Compound  Space group  System  Method  Hole effective mass m<sub>h</sub>* harmonically averaged over directions [m_e]
Ca<sub>2</sub>ZnO<sub>2</sub>Cl<sub>2</sub>  I4/mmm, tetragonal  pressurized to 5 GPa  r2SCAN  0.705